Simulation summary

## Li4TaBiNb2O12 (R3), -1.5% uniaxial strain along [0001]
GGA-PBEsol results
atomic volume: 10.7 Å3/atom

## Li3Ag (Fm-3m)
PBE+D3(BJ) results
atomic volume: 15.2 Å3/atom

## ScHgGe (F-43m)
r²SCAN results
atomic volume: 22.6 Å3/atom

## Pb2SnS2Te (Immm), -3% biaxial strain in the (001) plane
GGA-PBEsol results
atomic volume: 26.2 Å3/atom

## Zr2WVO8 (Cmmm), -1% biaxial strain in the (001) plane
MACE-MPA-0 (machine-learned potential) results
atomic volume: 12.4 Å3/atom

## In4YSc3N8 (P3m1), -1% biaxial strain in the (11-20) plane
r²SCAN results
atomic volume: 15.3 Å3/atom

## CaMn2B2O7 (R32)
PBE+U results
atomic volume: 14.9 Å3/atom

## TiTaSi4 (C2/m), +0.5% biaxial strain in the (001) plane
MACE-MPA-0 (machine-learned potential) results
atomic volume: 14.6 Å3/atom